Calculated properties

crystal, system, theory, remark, "O 1s binding energy shift without final-state effects, relative to the O average in the defect-free film [eV]", "O 1s binding energy shift in the initial-state approximation, relative to the same atom without the defect [eV]"
amorphous InGaO_x (In/Ga = 1/1), "O atom (neighbours Ga at 1.81 Å (which has 4 O), Ga at 1.92 Å (5 O), In at 2.22 Å (5 O); 3.31 Å from the defect) at an O vacancy holding one H (charge -1; as H on metal; the missing O was bonded to 3 In and 1 Ga; nearest metals Ga at 1.5 Å, In at 2.4 Å, In at 2.4 Å, In at 2.5 Å and Ga at 3.6 Å)", DFT (r2SCAN), "not checked against measurements; a learned potential made the glass; it may ionize in a larger cell; metals trap two of the electrons, and in HSE06 such forms are almost never as stable as charge +1; without the cell's charged background, about 0.2 eV higher per unit of positive charge; with the core hole its sign may differ", -0.74, -1.18